With the Bethe-Salpeter equation (on r²SCAN's bands, from G0W0's gap), we obtain for C-type Dy2O3 (remark: 4f levels left out) a calculated E_opt (lowest bright exciton, QP gap from G0W0) of 5.72 eV. Calculations on hexagonal GeO2 with the Bethe-Salpeter equation (on r²SCAN's bands, from G0W0's gap) yield a calculated E_opt (lowest bright exciton, QP gap from G0W0) of 6.05 eV. Calculations on Lu4In2O9 (space group P-3c1) (gap: G0W0) with the Bethe-Salpeter equation (on r²SCAN's bands, from G0W0's gap) yield a calculated E_opt (lowest bright exciton, QP gap from G0W0) of 4.99 eV. Calculations on Si2(CN2)N2 (space group Aea2) with the Bethe-Salpeter equation (on r²SCAN's bands, from G0W0's gap) yield a calculated E_opt (lowest bright exciton, QP gap from G0W0) of 6.53 eV. With the Bethe-Salpeter equation (on r²SCAN's bands, from G0W0's gap), we obtain for orthorhombic KNOF2 (space group #62) a calculated E_opt (lowest bright exciton, QP gap from G0W0) of 3.58 eV. Calculations on cubic InY3O6 (space group #206) (gap: G0W0) with the Bethe-Salpeter equation (on r²SCAN's bands, from G0W0's gap) yield a calculated E_opt (lowest bright exciton, QP gap from G0W0) of 4.27 eV. Calculations on orthorhombic BeCsF3 (space group #62) with the Bethe-Salpeter equation (on r²SCAN's bands, from G0W0's gap) yield a calculated E_opt (lowest bright exciton, QP gap from G0W0) of 10.12 eV. Calculations on corundum-type Mg4Ta2O9 (space group P-3c1) with the Bethe-Salpeter equation (on r²SCAN's bands, from G0W0's gap) yield a calculated E_opt (lowest bright exciton, QP gap from G0W0) of 5.86 eV. Calculations on perovskite ScPrO3 with the Bethe-Salpeter equation (on r²SCAN's bands, from G0W0's gap) (remark: 4f levels left out) yield a calculated E_opt (lowest bright exciton, QP gap from G0W0) of 6.26 eV. Calculations on LiNbO3-type SnMgO3 (gap: G0W0) with the Bethe-Salpeter equation (on r²SCAN's bands, from G0W0's gap) yield a calculated E_opt (lowest bright exciton, QP gap from G0W0) of 4.74 eV. With the Bethe-Salpeter equation (on r²SCAN's bands, from G0W0's gap), we obtain for cubic Co2ZnO4 (space group #227) a calculated E_opt (lowest bright exciton, QP gap from G0W0) of 2.29 eV. With the Bethe-Salpeter equation (on r²SCAN's bands, from G0W0's gap), we obtain for Hf2TiO6 (space group Pbcn) (gap: G0W0) a calculated E_opt (lowest bright exciton, QP gap from G0W0) of 4.71 eV.